1. Tb6ThSe8 (Cmmm): r²SCAN bulk modulus 74 GPa
2. Mg2TeS (I-42d): r²SCAN bulk modulus 47 GPa
3. MnBe2P2 (P-4m2): r²SCAN bulk modulus 80 GPa
4. Ca2Sn3GeP4 (R-3m): r²SCAN bulk modulus 50 GPa